Simulation summary

CsIn(TeO3)BrCl (#14); DFT (r2SCAN); lattice thermal conductivity in its best direction at 300 K by the Boltzmann equation in r2SCAN: 0.57 W/(m K)